Calculated properties

α-TiCl3 (space group R-3), at the lattice parameters of CrCl3; r²SCAN+rVV10; DOS within ~0.2 eV of EF 0.688 states/eV per atom; degree of spin polarisation around EF 100 %; maximum site-projected spin moment 0.863 μB